formula & space group & case & method & atomic volume [Å3/atom] \\
\hline
NbW3 & P4/mmm & - & AM05 & 16 \\
Cs$_{3}$CuF$_{6}$ & P$\bar{1}$ & at 6 GPa & r2SCAN & 18 \\
K$_{2}$CaCdP$_{2}$ & P$\bar{4}$m2 & - & PET-OMat-S (machine-learned potential) & 28 \\
C3BrN & P21/m & at 3 GPa & PET-MAD-S 1.6+D3(BJ) (machine-learned potential) & 16 \\
TiNb$_{2}$Mo$_{3}$ & Cmmm & - & PET-OMat-S (machine-learned potential) & 17 \\
Ga$_{2}$Al$_{5}$P$_{4}$Sb$_{3}$ & R3m & (11$\bar{2}$0) plane strained biaxially by +1.5% & HSE06 & 25 \\
HgNO2 & P21/c & at 3 GPa & r2SCAN+D3(BJ) & 14 \\
MgZn$_{3}$Se$_{3}$Te & Amm2 & (001) plane strained biaxially by -1.5% & PET-OMAD-S (machine-learned potential) & 24 \\